DFT-PBEsol predicts that Sr2Au2SSeF2 in P4mm has an enthalpy of formation of -1.92 eV atom⁻¹.

PET-OMAD-S (machine-learned potential) predicts that tetragonal Pb4SbSe2Br in No. 139 has an enthalpy of formation of -0.40 eV atom⁻¹.

DFT-PBEsol gives tetragonal strontium iridium hydride (Sr2IrH5) in No. 107 an enthalpy of formation of -0.65 eV atom⁻¹.

rev-vdW-DF2 gives cubic scandium aluminum iron oxide (Sc6AlFeO2) in No. 225 (remark: doubtful: it includes the strain energy of another functional's geometry) an enthalpy of formation of -1.41 eV atom⁻¹.

r2SCAN+D3(BJ)-ATM gives orthorhombic francium gold selenide (FrAuSe) in No. 63 an enthalpy of formation of -0.82 eV atom⁻¹.

LAK gives ZrPtSe2Te2 in P3m1 (remark: doubtful: it includes the strain energy of another functional's geometry) an enthalpy of formation of -0.79 eV atom⁻¹.

r2SCAN+D3(BJ) predicts that orthorhombic CaSeS in No. 63 has an enthalpy of formation of -1.45 eV atom⁻¹.

DFT (LDA) gives KNaPH in P3m1 (remark: doubtful: it includes the strain energy of another functional's geometry) an enthalpy of formation of -0.37 eV atom⁻¹.

SCAN+rVV10 predicts that tetragonal Ti2TaAl5 intermetallic in No. 139 (remark: doubtful: it includes the strain energy of another functional's geometry) has an enthalpy of formation of -0.36 eV atom⁻¹.

r2SCAN+rVV10 predicts that orthorhombic scandium indium bismuth oxide (Sc3InBi2O4) in No. 38 has an enthalpy of formation of -2.39 eV atom⁻¹.

DFT-PBEsol predicts that tetragonal Zr2AuAl2 intermetallic in No. 127 has an enthalpy of formation of -0.60 eV atom⁻¹.

DFT-r2SCAN predicts that tetragonal yttrium chromium silicide (YCrSi) in No. 129 (remark: not the ground state; doubtful) has an enthalpy of formation of -0.34 eV atom⁻¹.

DFT-HSE06 predicts that SnGeAs2 in I-42d has an enthalpy of formation of 0.17 eV atom⁻¹.

mBEEF predicts that cubic TiMnCoSn intermetallic in No. 216 has an enthalpy of formation of -0.29 eV atom⁻¹.

optB88-vdW predicts that Hf3Te2 in I4/mmm (remark: doubtful: it includes the strain energy of another functional's geometry) has an enthalpy of formation of -0.59 eV atom⁻¹.

PET-OMat-S+D3(BJ) (machine-learned potential) predicts that rhombohedral barium indium phosphide (BaIn2P2) in No. 166 has an enthalpy of formation of -0.58 eV atom⁻¹.

DFT-r2SCAN predicts that hexagonal niobium nickel silicide (NbNi6Si) in No. 187 has an enthalpy of formation of -0.26 eV atom⁻¹.

SCAN+rVV10 predicts that orthorhombic strontium cadmium oxide (SrCdO2) in No. 62 has an enthalpy of formation of -2.20 eV atom⁻¹.

LAK gives orthorhombic NiAl2 intermetallic in No. 65 (remark: doubtful: it includes the strain energy of another functional's geometry) an enthalpy of formation of -0.32 eV atom⁻¹.

SCAN gives hexagonal silver scandium oxide (AgScO2) in No. 194 (remark: doubtful: it includes the strain energy of another functional's geometry) an enthalpy of formation of -2.56 eV atom⁻¹.

optB88-vdW gives orthorhombic Mg2Pd2Ga intermetallic in No. 71 (remark: doubtful: it includes the strain energy of another functional's geometry) an enthalpy of formation of -0.63 eV atom⁻¹.

DFT-r2SCAN predicts that tetragonal platinum ruthenium nickel silicide (PtRuNi2Si2) in No. 99 has an enthalpy of formation of -0.56 eV atom⁻¹.

DFT-r2SCAN gives tetragonal yttrium gold silicide (YAu2Si2) in No. 139 an enthalpy of formation of -0.61 eV atom⁻¹.

r2SCAN+rVV10 predicts that Hf6Mn3NiIr2 in Immm has an enthalpy of formation of -0.49 eV atom⁻¹.

rSCAN gives hexagonal BaZnGa intermetallic in No. 187 an enthalpy of formation of -0.34 eV atom⁻¹.

rSCAN predicts that tetragonal cadmium aluminum telluride (CdAl2Te4) in No. 97 (remark: doubtful: it includes the strain energy of another functional's geometry) has an enthalpy of formation of -0.36 eV atom⁻¹.

PET-OMat-S (machine-learned potential) gives tetragonal Rh2CdIn intermetallic in No. 123 an enthalpy of formation of -0.29 eV atom⁻¹.

DFT-r2SCAN predicts that trigonal lanthanum platinum copper silicide (LaPt2CuSi2) in No. 164 has an enthalpy of formation of -0.89 eV atom⁻¹.

DFT (LDA) predicts that Pb6HfO8 in Fm-3m has an enthalpy of formation of -1.71 eV atom⁻¹.

DFT (LDA) gives tetragonal Ba2Ca2Sb2O in No. 139 (remark: doubtful: it includes the strain energy of another functional's geometry) an enthalpy of formation of -1.77 eV atom⁻¹.

DFT (LDA) gives tetragonal tungsten aluminum boride (W8Al3B) in No. 89 an enthalpy of formation of 0.11 eV atom⁻¹.

DFT-r2SCAN gives monoclinic In2Al3As4Sb in No. 8 an enthalpy of formation of -0.46 eV atom⁻¹.